Simulation summary

gaseous CH2Cl2, name: dichloromethane by binary-encounter-Bethe (BEB) theory on Hartree-Fock orbitals with an ωB97M-V threshold (remark: not checked against measurements) -> total electron-impact ionization cross section at 100 eV 8.58 Å², total electron-impact ionization cross section at 200 eV 6.68 Å², total electron-impact ionization cross section at 500 eV 3.85 Å², total electron-impact ionization cross section at 1000 eV 2.31 Å²
gaseous SnCl3(OiPr), name: trichloro(isopropoxo)tin by binary-encounter-Bethe (BEB) theory on Hartree-Fock orbitals with an ωB97M-V threshold (remark: not checked against measurements) -> total electron-impact ionization cross section at 100 eV 20.1 Å², total electron-impact ionization cross section at 200 eV 16.0 Å², total electron-impact ionization cross section at 500 eV 9.33 Å², total electron-impact ionization cross section at 1000 eV 5.64 Å²
gaseous ZrCl3(OMe), name: trichloro(methoxo)zirconium by binary-encounter-Bethe (BEB) theory on Hartree-Fock orbitals with an ωB97M-V threshold (remark: not checked against measurements; Hartree-Fock's electronic state may differ from DFT's) -> total electron-impact ionization cross section at 100 eV 16.1 Å², total electron-impact ionization cross section at 200 eV 12.9 Å², total electron-impact ionization cross section at 500 eV 7.57 Å², total electron-impact ionization cross section at 1000 eV 4.59 Å²
gaseous MgBr(OH), name: bromo(hydroxo)magnesium by binary-encounter-Bethe (BEB) theory on Hartree-Fock orbitals with an ωB97M-V threshold (remark: not checked against measurements) -> total electron-impact ionization cross section at 100 eV 8.01 Å², total electron-impact ionization cross section at 200 eV 6.14 Å², total electron-impact ionization cross section at 500 eV 3.52 Å², total electron-impact ionization cross section at 1000 eV 2.11 Å²